According to r²SCAN ΔSCF, a Zn atom (neighbours O at 1.91, 1.93 and 2.08 Å; H at 1.61 Å; nearest metal Zn at 2.83 Å; 1.61 Å from the defect) at interstitial H (charge -1; as H on metal; nearest metals Zn at 1.6 Å, Zn at 1.7 Å, Ga at 3.0 Å, In at 3.1 Å and Zn at 3.1 Å) in a-InGaZnO4 (low density, 5.24 g/cc) (remark: not checked against measurements; a learned potential made the glass; usually not the lowest form at this charge; includes a lasting rearrangement of the glass; without the cell's charged background, about 0.2 eV higher per unit of positive charge) has a core-electron binding energy shift ΔCEBE of Zn 2p from the Zn mean in the defect-free film of -0.39 eV.